reduced-density amorphous InGaZnO4 (ρ = 5.53 g cm⁻³), Zn atom (bonded to 5 O; 3.82 Å from the defect) at interstitial H (charge +1; as a hydroxyl; nearest metals Zn at 2.4 Å, Ga at 2.6 Å, Ga at 2.6 Å, In at 3.1 Å and Zn at 3.2 Å)
functional: r2SCAN
remark: such values missed their lab check; a learned potential made the glass
C_Q (e²qQ/h) of ⁶⁷Zn: -20.4 MHz
EFG asymmetry parameter η: 0.39

hydrogen interstitial in the subsurface region of Ir(111), hydrogen overlayer of 15.5 atoms/nm² (9 per cell), most loosely bound atom at its most stable interstitial site 2.15–4.3 Å deep, others left adsorbed
functional: RPBE on rescaled rev-vdW-DF2 geometries
remark: the same calculation in rev-vdW-DF2 missed its lab check on pure metals
energy referenced to hydrogen adsorbed on the surface: 1.25 eV

cubic nickel monoaluminide [Pm-3m], Pt_Al at the (110) APB, 1/2[1-11] shift, after a sideways translation away from the ideal geometry
functional: r2SCAN
remark: not checked against measurements; the reference site may not be converged
E_seg at the site nearest the fault plane, negative for binding: -0.345 eV

pristine tungsten (110) substrate, O atom (in CO; bonded to C, and to 2 W of the surface) of reacted W(CO)6 (split into C5O5W (on W) and CO (on W)), coverage 0.88 × 10¹⁴ cm⁻²
functional: RPBE ΔSCF on r2SCAN+rVV10 geometries
remark: its lab check passed, but had no case like this; other products may be lower
oxygen 1s electron binding energy below the Fermi level after calibration against a single experimental peak: 531.87 eV

the reaction Si3H8* + Cl* → SiH3SiH2SiH2* + HCl* on Si-terminated PtSi(011) (axes b < a < c)
functional: harmonic transition-state theory on r2SCAN+rVV10//rev-vdW-DF2
remark: the same calculation in rev-vdW-DF2 missed its lab check on barriers
common logarithm of the rate constant of the forward reaction in s⁻¹ per site, at 200 °C and unit coverages: -1.1
common logarithm of the rate constant of the forward reaction in s⁻¹ per site, at 300 °C and unit coverages: 1.2
common logarithm of the rate constant of the forward reaction in s⁻¹ per site, at 400 °C and unit coverages: 2.8
log10 kb (s⁻¹ per site, unit coverages) at 300 °C: 5.9

amorphous MoO3 with an OH density of 4.1 nm⁻², as a model of native Mo oxide, reaction O-H* + Si(nPr)(OMe)3 → O-Si(nPr)(OMe)2* + MeOH (Si(nPr)(OMe)3 = trimethoxy(propyl)silane), simulation cell cross-section 1.46 nm²
functional: r2SCAN+rVV10
remark: not checked against measurements; one patch of a glass that a learned potential made
reaction energy from the separated reactants to the adsorbed products: -0.73 eV
overall reaction energy, separated reactants to separated products: -0.41 eV
energy required to desorb the gaseous product: 0.32 eV

interstitial O near the interface of SiO2 on Si3N4, 2.9 Å into the amorphous Si3N4 from interface 1, bonded to 2 Si at charge +1, bonded to 2 Si at charge -2
functional: HISS
remark: one site in one model; a metastable level in HSE06; includes a wider rearrangement of the stack; not converged with the cell's size; the same calculation in HSE06 missed its lab check
trap energy ET − EV for the 0/-1 transition, with respect to the a-Si3N4 valence band: 3.78 eV
trap energy ET − EV for the -1/-2 transition, with respect to the a-Si3N4 valence band: 3.37 eV

am-Ga2O3, Ga atom (neighbours O at 1.81, 1.86, 1.89 and 1.90 Å; nearest metal Ga at 2.74 Å; 3.11 Å from the defect) at an O vacancy (charge +1; the missing O was bonded to 3 Ga; nearest metals Ga at 1.7 Å, Ga at 1.8 Å, Ga at 2.1 Å, Ga at 3.1 Å and Ga at 3.1 Å)
functional: HSE06 on r2SCAN geometries
remark: not checked against measurements; a learned potential made the glass; this method's Ga and In couplings were 30 to 70% too small in two measured radicals; the isotropic part lacks core polarization; this form is never the stable one in HSE06
Fermi contact term of the ⁶⁹Ga nucleus: 125 MHz
smallest-magnitude principal component of the ⁶⁹Ga HFC tensor: 121 MHz
⁶⁹Ga hyperfine coupling Ayy (intermediate-magnitude principal value): 121 MHz
gallium-69 principal hyperfine parameter A of largest magnitude: 133 MHz

gas-phase reaction Ir(Me-amd)(chd) → Ir(Me-amd) + chd, Me-amd: N,N'-dimethylacetamidinato, chd: 1,3-cyclohexadiene
functional: PBE0-D3(BJ)
smallest Ir-C interatomic distance to the leaving ligand in the reactant: 2.077 angstrom
longest Ir-C(leaving ligand) distance in the reactant geometry: 2.117 angstrom
total Wiberg-Mayer bond order to the leaving ligand: 2.15
Bader fragment charge of the leaving ligand before dissociation: -0.23 e
electronic bond dissociation energy without fragment relaxation: 610 kJ mol⁻¹

a-InGaZnO (In:Ga:Zn = 2:1:1), In atom (with a share of the trapped electrons; neighbours O at 2.15 and 2.55 Å; H at 2.34 Å; nearest metal Zn at 2.95 Å; 2.34 Å from the defect) at an O vacancy holding one H (charge -1; as H on metal; the missing O was bonded to 1 In, 1 Ga and 1 Zn; nearest metals In at 2.2 Å, In at 2.6 Å, Ga at 3.3 Å, Zn at 3.6 Å and Ga at 3.8 Å)
functional: LAK on r2SCAN geometries
remark: such values missed their lab check, which had only other elements; a learned potential made the glass; it may ionize in a larger cell; metals trap two of the electrons, and in HSE06 such forms are almost never as stable as charge +1; includes a lasting rearrangement of the glass
¹¹⁵In C_Q: -377 MHz
EFG asymmetry parameter η: 0.07

Si-O bond breaking by HF(aq) in a cluster model of HSQ (SiH(OSiH3)2-OSiH3), 3 extra explicit H2O, [etchant] = 1 M, associative pathway
functional: ωB97M-V/SMD//B3LYP-D4
remark: this method missed its lab check
electronic part (gas phase) of the Gibbs activation barrier at 25 °C: 13.3 kJ mol⁻¹
ΔΔG‡_solv (continuum model, 25 °C): -20.1 kJ mol⁻¹
zero-point vibrational energy (ZPVE) contribution to the Gibbs energy of activation at 25 °C: 7.3 kJ mol⁻¹
thermal enthalpy part of the Gibbs energy barrier at 25 °C: -2.9 kJ mol⁻¹
contribution of the entropy of activation to ΔG‡ at 25 °C (−TΔS‡): 62.4 kJ mol⁻¹

gas-phase ion-pair formation e⁻ + SnMe3(SiMe3) → SnMe2(SiMe3)⁺ + CH3⁻ + e⁻
functional: B2GP-PLYP-D3(BJ)//ωB97X-D3(BJ)
remark: not checked against measurements
thermodynamic threshold energy at 0 K: 8.80 eV